Computed values

Within r²SCAN+rVV10, SrBiSb₂ (#123) is found to have a L* value of 90, an a* value of 2, a CIE b* of 3 and a C* value in CIELAB color space of 3.

Within DFT (r2SCAN), BaPt₃Ge₂ (#12) is found to have a L* value of 77, an a* value of 2, a CIE b* of 7 and a C* value in CIELAB color space of 7.

Y2Hf2Sn2N (I4/mmm) was studied in DFT (r2SCAN), where its L* value equals 76, its a* value equals -2, its CIE b* equals 4 and its C* value in CIELAB color space equals 5.

Ba2FeInO6 (Fm-3m) was studied in r²SCAN+U, where its L* value equals 44, its a* value equals 1, its CIE b* equals -20 and its C* value in CIELAB color space equals 20.

ordered Mg₁.₅Zn₄.₅Ga (#71) was studied in DFT (r2SCAN), where its L* value equals 91, its a* value equals -1, its CIE b* equals 0.00 and its C* value in CIELAB color space equals 1.

Pd₈As₂Te (#12) was studied in DFT (r2SCAN), where its L* value equals 76, its a* value equals 5, its CIE b* equals 2 and its C* value in CIELAB color space equals 6.

Rh4Zn3As (P4/mmm) was studied in DFT (r2SCAN), where its L* value equals 78, its a* value equals 0.00, its CIE b* equals -1 and its C* value in CIELAB color space equals 1.

Within DFT (r2SCAN), Zr3Al3N (Fd-3m) is found to have a L* value of 73, an a* value of 0.00, a CIE b* of 0.00 and a C* value in CIELAB color space of 1.

SrPdSn₂ (#63) was studied in DFT (r2SCAN), where its L* value equals 73, its a* value equals 4, its CIE b* equals 2 and its C* value in CIELAB color space equals 5.

Zr₂FeCu (#123) was studied in DFT (r2SCAN), where its L* value equals 75, its a* value equals -2, its CIE b* equals 2 and its C* value in CIELAB color space equals 3.

Within r²SCAN+rVV10, AgGe₂Te₄ (#111) is found to have a L* value of 64, an a* value of 2, a CIE b* of 3 and a C* value in CIELAB color space of 4.

ordered Y₃SnTe₀.₅Se₁.₅ (#12) was studied in r²SCAN+rVV10, where its L* value equals 67, its a* value equals -1, its CIE b* equals 1 and its C* value in CIELAB color space equals 2.

MgRuGe (I4mm) was studied in DFT (r2SCAN), where its L* value equals 75, its a* value equals -2, its CIE b* equals -3 and its C* value in CIELAB color space equals 4.

Within DFT (r2SCAN), CaRh₆Zn₅ (#71) is found to have a L* value of 76, an a* value of 0.00, a CIE b* of 1 and a C* value in CIELAB color space of 1.

Within DFT (r2SCAN), LaPd8P2 (C2/m) is found to have a L* value of 79, an a* value of 4, a CIE b* of 2 and a C* value in CIELAB color space of 4.

Within DFT (r2SCAN), Sc2Zr2BiAs (I4mm) is found to have a L* value of 73, an a* value of 2, a CIE b* of 7 and a C* value in CIELAB color space of 7.

Ca₂Cu₃Ge (#194) was studied in DFT (r2SCAN), where its L* value equals 76, its a* value equals 0.00, its CIE b* equals -5 and its C* value in CIELAB color space equals 5.

SrAgGa₃ (#107) was studied in DFT (r2SCAN), where its L* value equals 81, its a* value equals 3, its CIE b* equals 7 and its C* value in CIELAB color space equals 7.

Ba₂NiPt₆Si (#166) was studied in DFT (r2SCAN), where its L* value equals 79, its a* value equals -1, its CIE b* equals 1 and its C* value in CIELAB color space equals 1.

Pd₂CuSn (#225) was studied in DFT (r2SCAN), where its L* value equals 78, its a* value equals -1, its CIE b* equals 22 and its C* value in CIELAB color space equals 22.

Within r²SCAN+rVV10, Ba₅LaS₆ (#12) is found to have a L* value of 39, an a* value of -2, a CIE b* of -10 and a C* value in CIELAB color space of 10.

Within DFT (r2SCAN), Sc₄Mg (#87) is found to have a L* value of 76, an a* value of 2, a CIE b* of 4 and a C* value in CIELAB color space of 4.

Within DFT (r2SCAN), Zr₇Ag (#225) is found to have a L* value of 80, an a* value of 5, a CIE b* of 4 and a C* value in CIELAB color space of 7.

Within DFT (r2SCAN), Ag₅CuSe₄ (#71) is found to have a L* value of 58, an a* value of -3, a CIE b* of -8 and a C* value in CIELAB color space of 8.